Formula	Space group	Method	Remark	Excess enthalpy over a mechanical mixture of R-3m NaBiS2 and R-3m LiBiS2 [meV/atom]
NaLi2Bi3S6	C2/m, #12	GGA-PBE	doubtful: the cell and its end members may not have kept one structure	6.942